First-principles data

Formula; System; Functional; Remark; Core-level O 1s binding energy (from the vacuum level of the adsorbate-free surface, calibrated to one measured line) [eV]; Core-level O 1s binding-energy shift (relative to the substrate's own line) [eV]
hydroxylated α-cristobalite SiO2(101) (single silanols, 4.9 OH/nm²); "O atom (in a molecule with no bond to the surface; bonded to C and Hf; accepting an H bond from O) of intact adsorbed Hf(MeCp)2Me(OMe), coverage = 0.61/nm2"; HSE06 ΔSCF on r2SCAN+rVV10 geometries; its lab check passed, but had no case like this; 536.75; -1.21